Formula & Symmetry & Case & Functional & Theoretical widest band gap in the vicinity of the Fermi level [eV] & Theoretical occupied-unoccupied gap [eV] \\
\hline
MgHgSe$_2$ & I-42d, no. 122 & - & DFT-HSE06 & 1.702 & 1.702 \\
Na$_5$PuO$_6$ & C2/m, no. 12 & neutral missing sodium atom (V$_{\mathrm{Na}}$) (site 2 of 3), 36-site supercell & DFT-PBEsol & 0.838 & 0.000 \\